formula, case, functional, remark, result
amorphous In-Ga oxide (In:Ga = 1:1), "In atom (bonded to 6 O at 2.05 to 2.29 Å), defect-free, quenched sample 8", r2SCAN with semicore states, "such values missed their lab check, which had only other elements; a learned potential made the glass", ¹¹⁵In nuclear quadrupole coupling constant (C_Q) 267 MHz
a-InGaZnO (In:Ga:Zn = 10:1:1), "In atom (neighbours O at 2.05, 2.09, 2.14, 2.18, 2.23 and 2.26 Å; nearest metal In at 3.06 Å; 2.78 Å from the defect) at interstitial H (charge +1; as a hydroxyl; nearest metals Zn at 2.5 Å, In at 2.7 Å, In at 2.8 Å, In at 2.8 Å and In at 3.4 Å)", LAK on r2SCAN geometries, "such values missed their lab check, which had only other elements; a learned potential made the glass", ¹¹⁵In nuclear quadrupole coupling constant (C_Q) 223 MHz; quadrupolar asymmetry parameter η_Q 0.44
a-InGaZnO (In:Ga:Zn = 3:2:1), "In atom (bonded to 6 O; 3.78 Å from the defect) at an O vacancy holding one H (charge -1; as H on metal; the missing O was bonded to 1 In, 1 Ga and 1 Zn; nearest metals In at 1.7 Å, Ga at 1.8 Å, Ga at 2.7 Å, Ga at 3.1 Å and In at 3.7 Å)", LAK on r2SCAN geometries, "such values missed their lab check, which had only other elements; a learned potential made the glass; metals trap two of the electrons, and in HSE06 such forms are almost never as stable as charge +1; includes a lasting rearrangement of the glass", ¹¹⁵In nuclear quadrupole coupling constant (C_Q) -183 MHz
amorphous In-Ga oxide (In:Ga = 2:1), "In atom (bonded to 5 O; to 6 O without the defect; 3.95 Å from the defect) at an O vacancy holding one H (charge +1; as H on metal; the missing O was bonded to 4 In; nearest metals In at 2.2 Å, In at 2.2 Å, In at 2.5 Å, In at 2.6 Å and Ga at 3.6 Å)", HSE06 on r2SCAN geometries, "such values missed their lab check, which had only other elements; a learned potential made the glass", ¹¹⁵In nuclear quadrupole coupling constant (C_Q) -183 MHz
amorphous In-Ga oxide (In:Ga = 3:1), "In atom (bonded to 5 O; 3.00 Å from the defect) at interstitial H (charge -1; as a hydroxyl; nearest metals Ga at 2.3 Å, Ga at 2.4 Å, In at 2.8 Å, In at 3.0 Å and In at 3.1 Å)", LAK on r2SCAN geometries, "such values missed their lab check, which had only other elements; a learned potential made the glass; it may ionize in a larger cell; metals trap two of the electrons, and in HSE06 such forms are almost never as stable as charge +1", ¹¹⁵In nuclear quadrupole coupling constant (C_Q) 168 MHz
amorphous InZnO_x (In/Zn = 2/1), "In atom (bonded to 5 O; to 4 O without the defect; 3.17 Å from the defect) at an O vacancy (charge +2; the missing O was bonded to 2 In and 1 Zn; nearest metals In at 2.1 Å, Zn at 2.4 Å, In at 3.0 Å, Zn at 3.0 Å and In at 3.2 Å)", HSE06 on r2SCAN geometries, "such values missed their lab check, which had only other elements; a learned potential made the glass; includes a lasting rearrangement of the glass", ¹¹⁵In nuclear quadrupole coupling constant (C_Q) -296 MHz
a-InGaZnO (In:Ga:Zn = 1:3:2), "In atom (with a share of the trapped electrons; neighbours O at 2.08, 2.16, 2.24 and 2.35 Å; nearest metal Ga at 2.70 Å; 2.13 Å from the defect) at an O vacancy with one H 3.8 Å away (charge -1; as H on metal; the missing O was bonded to 3 Ga; the metals nearest to the vacant site are Ga at 1.4 Å, In at 2.1 Å, Zn at 2.4 Å, Ga at 3.3 Å and Ga at 3.4 Å)", LAK on r2SCAN geometries, "such values missed their lab check, which had only other elements; a learned potential made the glass; metals trap two of the electrons, and in HSE06 such forms are almost never as stable as charge +1", ¹¹⁵In nuclear quadrupole coupling constant (C_Q) -270 MHz; quadrupolar asymmetry parameter η_Q 0.31
a-InGaZnO (In:Ga:Zn = 5:1:6), "In atom (bonded to 5 O; to 6 O without the defect; 2.47 Å from the defect) at an O vacancy holding one H (charge +1; as H on metal; the missing O was bonded to 2 In and 2 Zn; nearest metals Zn at 1.7 Å, In at 2.0 Å, In at 2.6 Å, Zn at 2.8 Å and Zn at 3.0 Å)", HSE06 on r2SCAN geometries, "such values missed their lab check, which had only other elements; a learned potential made the glass", ¹¹⁵In nuclear quadrupole coupling constant (C_Q) 231 MHz
amorphous InZnO_x (In/Zn = 1/5), "In atom (bonded to 5 O; 2.71 Å from the defect) at an O vacancy (charge +2; the missing O was bonded to 1 In and 3 Zn; nearest metals Zn at 1.7 Å, Zn at 1.9 Å, Zn at 2.5 Å, In at 2.7 Å and Zn at 3.3 Å)", r2SCAN, "such values missed their lab check, which had only other elements; a learned potential made the glass; includes a lasting rearrangement of the glass", ¹¹⁵In nuclear quadrupole coupling constant (C_Q) -243 MHz; quadrupolar asymmetry parameter η_Q 0.71
amorphous In-Ga-Zn oxide (In:Ga:Zn = 1:4:1), "In atom (bonded to 6 O; 2.71 Å from the defect) at interstitial H (charge -1; as a hydroxyl; nearest metals Ga at 2.5 Å, Zn at 2.7 Å, In at 2.7 Å, Ga at 3.0 Å and In at 3.0 Å)", LAK on r2SCAN geometries, "such values missed their lab check, which had only other elements; a learned potential made the glass; it may ionize in a larger cell; metals trap two of the electrons, and in HSE06 such forms are almost never as stable as charge +1; includes a lasting rearrangement of the glass", ¹¹⁵In nuclear quadrupole coupling constant (C_Q) 130 MHz
a-InGaZnO (In:Ga:Zn = 1:2:1), "In atom (bonded to 6 O at 2.08 to 2.34 Å), defect-free, quenched sample 6", LAK on r2SCAN geometries, "such values missed their lab check, which had only other elements; a learned potential made the glass", ¹¹⁵In nuclear quadrupole coupling constant (C_Q) 207 MHz
amorphous In-Ga-Zn oxide (In:Ga:Zn = 2:3:1), "In atom (bonded to 5 O; 3.32 Å from the defect) at interstitial H (charge -1; as H on metal; nearest metals Ga at 1.9 Å, In at 1.9 Å, Ga at 3.0 Å, Ga at 3.2 Å and Ga at 3.3 Å)", HSE06 on r2SCAN geometries, "such values missed their lab check, which had only other elements; a learned potential made the glass; usually not the lowest form at this charge", ¹¹⁵In nuclear quadrupole coupling constant (C_Q) 324 MHz